Calculations on Ta2AlO6 (#136) with r2SCAN+rVV10 yield a calculated band gap of 0.0 eV.
With SCAN+rVV10, we obtain for La2Y4Sn3O2 (I4/mmm) (remark: doubtful: the average over energy may be far from the value at the Fermi level itself, and can even change the other way) a density of states within about 0.4 eV of the Fermi level of 0.518 states/eV per atom.
Calculations on the Cl_Br defect in hexagonal LaBr3 (site fraction 1/18) with evGW@r2SCAN yield a calculated widest gap near the Fermi level of 6.782 eV and a calculated gap between filled and empty levels of 6.782 eV. In experiments on undoped LaBr3 (P63/m), the band gap is 5.3 eV.
With r2SCAN+rVV10, we obtain for a (100)-oriented Ni3Al2 surface (#43) (4.2-Å-thick slab) a surface energy of 2.3 J/m².
Calculations on the (110) surface of V4Ru3Co (P4/mmm) (8.4 Å film) with DFT (PBEsol) yield a density of states within about 0.2 eV of the Fermi level of 0.985 states/eV per atom, a spin polarisation near the Fermi level of -2.56 % and a largest spin moment on one atom of 0.264 μB.
Calculations on the (110) surface of MgScNi (P4/mmm) (4.5 Å film) with TASK yield a density of states within about 0.2 eV of the Fermi level of 0.674 states/eV per atom.
With r2SCAN+D3(BJ), we obtain for Cl substituting for S in CsCu3S2 (P-3m1) (1 in 12) a net spin moment of the cell of 1 μB and a largest spin moment on one atom of 0.127 μB.
With DFT (r2SCAN), we obtain for a neutral Ni-on-Si antisite in ZrNi5Si (P4/mmm) (28-atom cell) a density of states within about 0.4 eV of the Fermi level of 0.480 states/eV per atom.
With optPBE-vdW, we obtain for a (101)-oriented Rh2In2Sn surface (#127) (11.4-Å-thick slab) a work function of 4.6 eV.
With PET-OMat-S (machine-learned potential), we obtain for the Cd_Al defect in In3AlPAs3 (#6) (site fraction 1/4) a substitution energy of 0.9 eV.
With DFT (r2SCAN), we obtain for a (110)-oriented Nb3Au2 surface (#139) (7.2-Å-thick slab) a surface energy of 1.8 J/m².
With TASK, we obtain for a (110)-oriented TaNiAl2 surface (#123) (8.0-Å-thick slab) a work function of 4.1 eV.